Simulation summary

## Si-terminated tetragonal WSi2(112) surface with one Si atom at 2.5 Å depth replaced by B
rev-vdW-DF2 results
z(B) − z(top atoms of clean surface): -2.76 angstrom
B displacement from the ideal lattice site: 0.45 angstrom
B–Si NN distance: 2.19 angstrom
B–W NN distance: 2.33 angstrom
B Bader charge: -0.72 e
maximum host-atom displacement Δr_max: 0.63 angstrom

## adsorbed CHCHCC on Al/Rh-terminated RhAl(110)
rev-vdW-DF2 results
smallest bond length between C of the adsorbate and Rh of the surface: 1.99 angstrom
smallest bond length between C of the adsorbate and Al of the surface: 2.18 angstrom
largest C-C bond length inside the adsorbate: 1.43 angstrom
intramolecular C–H bond length of the adsorbed species: 1.10 angstrom

## gaseous RuH2(PF3)2⁺, rearranged, cation of: dihydridobis(trifluorophosphine)ruthenium
ωB97M-V//ωB97X-D3(BJ) results
spin multiplicity of the lowest electronic state: 2

## dissociation of adsorbed Ta(CH3)3Cl to adsorbed Ta(CH3)2Cl and CH3 on N-terminated ε-TaN(10-11)
harmonic transition-state theory on optB88-vdW//rev-vdW-DF2 results
remark: the same calculation in rev-vdW-DF2 missed its lab check on barriers
log10(k1/s⁻¹), forward step, T = 200 °C: 7.6
log10(k1/s⁻¹), forward step, T = 300 °C: 8.5
log10(k1/s⁻¹), forward step, T = 400 °C: 9.2
base-10 logarithm of the per-site reverse rate constant in s⁻¹ at 300 °C and unit coverages: 3.6

## decomposition of chemisorbed or physisorbed SiH3I to surface-bound SiH2I and H on Si/Ti-terminated Ti5Si3(0001)
harmonic transition-state theory on RPBE//rev-vdW-DF2 results
remark: its magnetic state may differ from rev-vdW-DF2's; the program warned about an electronic state; an adsorbate has partly split; the barrier may be too low, as DFT didn't follow the whole path; it probably has a faster way to split
log10(k1/s⁻¹), forward step, T = 200 °C: 9.5
log10(k1/s⁻¹), forward step, T = 300 °C: 10.2
log10(k1/s⁻¹), forward step, T = 400 °C: 10.7

## non-crystalline SiCN hydrogenated to 39 at.% H (cell formula Si36N22C28H54), reaction Si-CH3 + HF → Si-F + CH4 of one molecule with one Si-CH3 bond, one site picked for a low-lying product, d(Si–C) = 1.85 Å, attacked Si bound to 2 N + 2 C, leaving C to 3 H + 1 Si, ∠Si–C–X = 108°, 110°, 114°
r2SCAN+rVV10 results
remark: not checked against measurements; the glass is a bond-switching model
ΔE(free molecule + empty glass → pre-reaction complex): -0.13 eV

## beta-silicon nitride, substitutional C on the Si site adjacent to substitutional P on the Si site, charge 0, spin 1/2, about C1 symmetry, nucleus: Si with 4 N at 1.73 to 1.77 Å, 3.0 Å from the atom with the most spin
PBEsol on HSE06 geometries results
remark: the isotropic part lacks core polarization
isotropic ²⁹Si hyperfine parameter A_iso: -85.2 MHz
²⁹Si dipolar hyperfine coupling T (A∥ = a_iso + 2T): -4.04 MHz

## (-111)-oriented monoclinic ZrO2 after surface hydroxylation (4.5 × 10¹⁴ OH/cm² in bridging sites), F atom (in C2F3O2; bonded to C; one of 3 alike) of the adsorbed product of the step OH* + CF3COOH → O2CCF3* + H2O, adsorbed at a surface density of 0.75 × 10¹⁴ per cm²
r2SCAN+rVV10 results
remark: the product may have lower forms
F-C bond distance: 1.34 angstrom
z coordinate relative to the highest non-hydrogen atom of the slab without adsorbate: 3.0 angstrom

## N on O's site in amorphous In-Ga-Zn oxide (In:Ga:Zn = 10:1:1), at an O site originally bonded to Zn at 1.97 Å, In at 2.13 Å, Ga at 2.15 Å, In at 2.21 Å, Fermi level at the conduction band minimum, against ½N2 and ½O2
HSE06 hybrid DFT results
remark: a learned potential made the glass; not checked against measurements, and a related check on crystals missed; one site in one model
E_f (q = +1): 5.04 eV
E_f (q = -1): 4.53 eV

## gas-phase reaction SeCl(OMe) → SeCl + OMe
r2SCAN-D4//PBE0-D3(BJ) results
remark: not checked against measurements
bond dissociation enthalpy, ΔH_298: 213.5 kJ mol⁻¹

## gaseous MoCp(CO)2, name: dicarbonyl(cyclopentadienyl)molybdenum
ωB97M-V//ωB97X-D3(BJ) results
remark: spin-contaminated
Mo 4d character of the orbital vacated on vertical ionization: 71 %
C 2p character of the orbital vacated on vertical ionization: 18 %
O 2p character of the orbital vacated on vertical ionization: 7 %
RMS radius of the vertically ionized orbital: 1.7 angstrom

## SiH3(NMe2) adsorbed on bare rutile TiO2(110), undissociated, 0.87 molecules/nm²
r2SCAN+rVV10 results
remark: not checked against measurements; depends on the slab's thickness; at best metastable, as a reacted form is lower in r2SCAN+rVV10
E_ads (negative for stable adsorption): -1.21 eV

## gaseous MnBr(CO), name: bromo(carbonyl)manganese
CCSD(T)//ωB97X-D3(BJ) results
remark: not checked against measurements; spin-contaminated
VIE: 7.39 eV
adiabatic ionization energy (AIE): 6.92 eV
vertical electron affinity (VEA): 1.15 eV

## amorphous indium gallium zinc oxide with an atomic ratio of In:Ga:Zn = 4:1:1, O atom (of a hydroxyl; neighbours In at 2.19 Å (which has 6 O), In at 2.20 Å (6 O); H at 0.983 Å; 0.98 Å from the defect) at interstitial H (charge +1; as a hydroxyl; nearest metals In at 2.4 Å, In at 2.8 Å, In at 2.8 Å, In at 2.9 Å and Ga at 3.0 Å)
HSE06 on r2SCAN geometries results
remark: such values missed their lab check; a learned potential made the glass; the sign means little, as η is near 1
NQCC C_Q for ¹⁷O: 4.93 MHz
η (EFG): 0.88

## gaseous MoCl5(NCO), name: pentachloro(isocyanato)molybdenum
ωB97M-V//ωB97X-D3(BJ) results
Mo 4d character of the excess-electron orbital in the relaxed anion: 60 %
Cl 3p character of the excess-electron orbital in the relaxed anion: 37 %
r_rms of the extra electron's orbital in the relaxed anion: 1.8 angstrom

## gallium arsenide, antisite As on the Ga sublattice adjacent to substitutional O on the As site, charge +1, atom: As with 3 As at 2.48 Å and 1 O at 3.11 Å, part of the defect
r2SCAN meta-GGA results
net Bader charge on As in the ground state: 0.10 e
change in As Bader charge relative to the perfect crystal: 0.77 e